Simulation summary

We ran PBEsol on rescaled r2SCAN geometries on Mo (Im-3m) (remark: not checked against measurements) and found that its bulk ballistic G/A along [1-21] (T = 300 K) is 1.28 ×10¹⁵ S/m².
We ran r²SCAN on a silicon dangling bond backed by two Si and one Ge near the interface of HfO$_2$/SiO$_2$ on Si$_{0.75}$Ge$_{0.25}$(001) biaxially strained to Si (0.4 Å into the Si0.75Ge0.25 from interface 1, the upper (001) face of Si0.75Ge0.25 against SiO2, total charge 0, reaction: Si-H → bare Si + H in a nearby bond) (remark: one path at one site in one model; the same calculation in HSE06 missed its lab check) and found that its forward reaction barrier is 2.44 eV.